First-principles data

According to LAK on r2SCAN geometries, an In atom (bonded to 5 O and 1 H; to 5 O without the defect; 1.94 Å from the defect) at an O vacancy holding one H (charge +1; as H on metal; the missing O was bonded to 2 In and 1 Zn; nearest metals In at 2.0 Å, In at 2.1 Å, Zn at 2.2 Å, Zn at 3.1 Å and Ga at 3.2 Å) in InGaZnO$_{4}$ in a low-density amorphous state at 5.24 g/cm³ (remark: such values missed their lab check, which had only other elements; a learned potential made the glass) has a ¹¹⁵In nuclear quadrupole coupling constant (C_Q) of -148 MHz.